DFT results

| compound | symmetry | system | theory | result |
|---|---|---|---|---|
| Ni2Pd2GeSi | P4mm | 1 + 1 superlattice | PBEsol | volume per atom 14.1 A^3/atom |
| MoAsP | Pmc21 | superlattice, 1/1 stacking | r2SCAN+D3(BJ) | heat of formation -0.41 eV/atom |
| Ce2AgAuGe2 | P3m1 | superlattice, 1/1 stacking | r²SCAN | magnetization M 0.33 μB per atom |
| BaSrNi2Zn2Ge4 | C222 | - | PBEsol | DOS within ~0.4 eV of E_F 0.499 states/eV per atom |
| K2AlRhSeS3 | Cm | superlattice, 1/1 stacking | LDA | calculated E_gap 1.14 eV |
| V4PdIn | Cmmm | - | PBEsol | volume per atom 14.4 A^3/atom |
| Nb3Ti2Mo2 | R-3m | - | PBEsol | heat of formation -0.07 eV/atom |
| NbAg | Cmme | - | r²SCAN | calculated E_gap 0.00 eV |
| ordered Ta0.5Nb0.5VCr | P-4m2 | superlattice, 2/2 stacking | PBEsol | volume per atom 14.1 A^3/atom |
| AlAs | P42/mnm | - | r²SCAN | median of the optical transition energies 4.866 eV |
| CrWMn2O8 | Amm2 | superlattice, 1/1 stacking | r²SCAN | heat of formation -2.11 eV/atom |
| CsRbCaMgSb2 | Pmm2 | 1 + 1 superlattice | PBEsol | transverse sound velocity v_t of the polycrystalline aggregate 1.675 km s⁻¹; θ_D^el 165.8 K |